Computed values

a-SiO₂ slab with 4.1 surface OH per nm², reaction O-H* + MoO2Cl2 → O-MoO2Cl* + HCl at a full inhibitor layer of pyridine (bound by pyridine → pyridine*; 2.1 per nm²), 10 Pa gas pressure, 1.45 nm² cell by transition-state theory on r2SCAN+rVV10 (remark: not checked against measurements; one patch of a glass that a learned potential made; the slab has a lower form; with estimated vibrations) => activation energy of the reaction from the adsorbed state, from the local Arrhenius slope at 400 °C 0.98 eV, log10 of the pre-exponential factor for the reaction from the adsorbed state in s⁻¹ at 400 °C 13.2, log10 of the first-order rate constant for reaction of the adsorbed species, in s⁻¹, at 400 °C 5.9, lg(k_rev/s⁻¹), T = 400 °C 12.6, log10 of the reaction probability per impingement at T = 400 °C -4.0